CaAlO$_{4}$B (Ccc2, orthorhombic), (130) slab, O-terminated, with Ca (out of CaB), B (out of CaB), O and 3 O beneath by r²SCAN -> calculated E$_{g}$(surface) 3.93 eV
BaMn$_{3}$P$_{3}$O$_{12}$ (Imma, orthorhombic), (011) slab, terminated by half a layer of MnO$_{4}$, with 2 Mn beneath by r²SCAN -> site-projected magnetic moment of the outermost Mn atoms 3.88 μ_B
baddeleyite-type hafnium oxide, complex formed by a substitutional barium impurity at the hafnium site and a substitutional nitrogen impurity at the oxygen site by HSE06 (remark: Ba_Hf–N_O(+4) may not be converged; the host may rearrange around Ba_Hf–N_O(+4); the host may rearrange around Ba_Hf(0)) -> E$_{bind}$ (positive if bound) for Ba$_{Hf}$ (q = 0) + N$_{O}$ (q = +4) -> (Ba$_{Hf}$–N$_{O}$) (q = +4) 2.05 eV
Ti$_{2}$In$_{2}$O$_{7}$ (C2/m, monoclinic), substitutional magnesium impurity at the indium site by r²SCAN with HSE06 band edges -> number of unpaired spins in charge state +2 1, number of unpaired spins in charge state +1 0.00, number of unpaired spins in charge state 0 1, number of unpaired spins in charge state -1 0.00